Calculated properties

NaTiAlTaO$_{6}$ [R3, No. 146]
functional: DFT-PBEsol
bulk modulus B: 130 GPa

Fe$_{8}$Co$_{2}$Si [C2/m, No. 12]
functional: DFT-PBEsol
bulk modulus B: 213 GPa

Ga5P3As2 [Imm2]
functional: DFT-PBEsol
bulk modulus B: 78 GPa

SrFeN$_{2}$ [P2$_{1}$/c, No. 14]
functional: DFT-PBEsol
bulk modulus B: 104 GPa